Simulation summary

| compound | symmetry | case | theory | remark | result | measured |
|---|---|---|---|---|---|---|
| VO2(R) | - | (110)-oriented surface, film thickness 9.6 Å | DFT (PBEsol) | - | electron work function 5.32 eV | VO2 (P21/c): work function 4.81 eV |
| WTe2 | - | S-on-Te substitution in a sheet, on 1 of 24 sublattice sites | HISS+SOC | doubtful | E_vac − E_VBM 4.83 eV | - |
| LaRhIn2 | Cmcm, orthorhombic | (001)-oriented surface, film thickness 4.0 Å | DFT (PBEsol) | doubtful | electronic density of states near the Fermi level (within about 0.2 eV) 1.524 states/eV per atom | - |
| CdHg2Zn2S5 | R3m, rhombohedral | (11-20)-oriented surface, film thickness 4.0 Å | r2SCAN meta-GGA | - | computed bandgap energy 2.20 eV | - |
| Cu2HgI4 | P-42m, tetragonal | neutral H at an interstitial site, 28-atom cell, chemical potentials of the pure elements | DFT (PBEsol) | - | E_f 1.06 eV | - |
| Si4C | C2, monoclinic | Bi-on-Si substitution (site 4 of 5), on 1 of 32 sublattice sites | PET-OMAD-S+D3(BJ) (machine-learned potential) | - | ΔE_sub 2.42 eV | - |
| MgSnSb2 | I-42d | Ga substituting for Sn, 1 in 10 | r2SCAN meta-GGA | - | lattice parameter a 6.547 Å; c-axis length 12.83 Å; doped-site bond distance d_avg, averaged over the 4 nearest neighbours 2.666 Å; volume change per atom -1.126 % | - |
| Co2AgAl | P-6m2, hexagonal | (11-20)-oriented surface, film thickness 4.0 Å | r2SCAN meta-GGA | doubtful | spin polarisation in the vicinity of the Fermi level -10.05 % | - |